PBEsol on HSE06 geometries gives Hf-site In neighboring O-site S in monoclinic HfO2 (P2_1/c, monoclinic) (charge 0, spin 1/2, on the O site with 3 Hf at a mean 2.08 Å, about C1 symmetry, nucleus: Hf with 7 O at 2.07 to 2.24 Å and 1 S at 2.82 Å, 2.82 Å from the atom with the most spin) (remark: this charge is never the stable one; the isotropic part lacks core polarization) an isotropic hyperfine coupling constant of ¹⁷⁷Hf of -10.2 MHz and a dipolar ¹⁷⁷Hf hyperfine coupling constant T (A∥ = a_iso + 2T) of 0.26 MHz. HSE06 gives Zr-site Al neighboring Hf-site Si in HfZrO4 (Pc, monoclinic) (polar orthorhombic phase, Hf and Zr in alternate (001) planes, charge 0, spin 1/2, about C1 symmetry, nucleus: Hf with 7 O at 2.09 to 2.25 Å, 3.66 Å from the atom with the most spin) (remark: a lower, rearranged state exists; the isotropic part lacks core polarization) an isotropic hyperfine coupling constant of ¹⁷⁷Hf of -7.25 MHz and a dipolar ¹⁷⁷Hf hyperfine coupling constant T (A∥ = a_iso + 2T) of 0.23 MHz. PBEsol on HSE06 geometries gives Si-site P neighboring a Hf vacancy in zircon-type HfSiO4 (charge 0, spin 1/2, about C1 symmetry, nucleus: Hf with 8 O at 1.97 to 2.36 Å, 2.36 Å from the atom with the most spin) (remark: this charge is never the stable one; the isotropic part lacks core polarization) an isotropic hyperfine coupling constant of ¹⁷⁷Hf of -10.5 MHz and a dipolar ¹⁷⁷Hf hyperfine coupling constant T (A∥ = a_iso + 2T) of -0.47 MHz.